Calculated properties

compound & symmetry & lab value & functional & formation energy [eV/atom] \\
\hline
Ga$_{6}$SnO$_{10}$F$_{2}$ & C2/m & - & rev-vdW-DF2 & -2.01 \\
Sr7Pt7GaAlF48 & P1 & - & r²SCAN0 & -2.76 \\
BPO$_{4}$NH$_{3}$ & P3 & - & r²SCAN+D4 & -1.69 \\
MgVO$_{2}$ & P4/m & - & DFT-HSE06 & -2.63 \\
NaNi$_{2}$Ge$_{2}$ & I4/mmm & - & DFT-r2SCAN & -0.23 \\
Na$_{2}$Yb$_{2}$Th$_{5}$ & P$\bar{3}$m1 & - & r²SCAN+rVV10 & 0.06 \\
Cs$_{2}$S$_{2}$ & Immm & - & DFT-r2SCAN & -1.13 \\
Hf5Si3 & I4/mcm & Hf5Si3 (P63/mcm): formation enthalpy = -559 kJ/mol (298 K) & DFT-r2SCAN & -0.74 \\
Hf$_{2}$CN & Fd$\bar{3}$m & - & DFT-r2SCAN & -1.56 \\
Au$_{3}$AsS$_{3}$ & R3c & - & DFT-r2SCAN & -0.12 \\
LiCu$_{3}$HfTeS$_{3}$ & R3m & - & DFT-HSE06 & -0.89 \\
Li$_{2}$HgZnGa$_{2}$S$_{6}$ & C2 & - & DFT-HSE06 & -0.96 \\